Simulation summary

HSEsol predicts that Cu2CdSiSe4 [I-4] has a net magnetic moment μ of 0.00 μB per atom.
DFT (r2SCAN) gives Cs5Zr2Br2F11 [C2/m] a net magnetic moment μ of 0.00 μB per atom.
r²SCAN+rVV10 predicts that monoclinic CdRb2I4 [P2_1/m] has a net magnetic moment μ of 0.00 μB per atom.
r²SCAN+rVV10 gives CsNaZrS3 [Cmcm] a net magnetic moment μ of 0.00 μB per atom.
r²SCAN+D3 gives BiO2 [C2/c] a net magnetic moment μ of 0.00 μB per atom.
DFT (r2SCAN) predicts that hexagonal CoWP [P-62m] has a net magnetic moment μ of 0.00 μB per atom.
r²SCAN+U+rVV10 predicts that tetragonal cesium tetrachloromanganate(II) (Cs2MnCl4) [I4/mmm] has a net magnetic moment μ of 0.00 μB per atom.
r²SCAN+rVV10 predicts that Mn(NH3)Se [P21/m] has a net magnetic moment μ of 0.00 μB per atom.
r²SCAN+U predicts that tetragonal MoCeBa2O6 [I4/m] has a net magnetic moment μ of 0.00 μB per atom.
DFT (r2SCAN) gives orthorhombic AlNi2Sc2Si [Pmc2_1] a net magnetic moment μ of 0.00 μB per atom.
DFT-PBE predicts that β-tantalum oxynitride [P2_1/c] has a net magnetic moment μ of 0.00 μB per atom.
DFT (r2SCAN) gives Mn4Zn3Al [Im-3m] a net magnetic moment μ of 1.84 μB per atom.
DFT (r2SCAN) predicts that RbBaGdH6 [P-6] has a net magnetic moment μ of 0.00 μB per atom.
hybrid DFT (HSE06) predicts that tetragonal lutetium oxybromide (LuOBr) [P4/nmm] has a net magnetic moment μ of 0.00 μB per atom.
DFT (r2SCAN) predicts that monoclinic WPb3O6 [C2] has a net magnetic moment μ of 0.00 μB per atom.
DFT-PBE gives monoclinic InRbTe2 [C2/c] a net magnetic moment μ of 0.00 μB per atom.
DFT-PBE gives tetragonal Sc2La2SrO7 [I4/mmm] a net magnetic moment μ of 0.00 μB per atom.
DFT (r2SCAN) predicts that tetragonal WTaEuO6 [P4mm] has a net magnetic moment μ of 0.00 μB per atom.
DFT (r2SCAN) predicts that orthorhombic Ir2LaSi [Cmcm] has a net magnetic moment μ of 0.00 μB per atom.
DFT (r2SCAN) gives NpPdAs [P63/mmc] a net magnetic moment μ of 1.34 μB per atom.
DFT (r2SCAN) gives orthorhombic Nb3LiN4 [Pnnm] a net magnetic moment μ of 0.00 μB per atom.
r²SCAN+U predicts that tetragonal Mo2CsF7 [P4/mmm] has a net magnetic moment μ of 0.00 μB per atom.
DFT (r2SCAN) predicts that SrIrSi [P4/nmm] has a net magnetic moment μ of 0.00 μB per atom.
DFT (r2SCAN) predicts that rhombohedral Ga2Co15Y2 [R-3m] has a net magnetic moment μ of 1.25 μB per atom.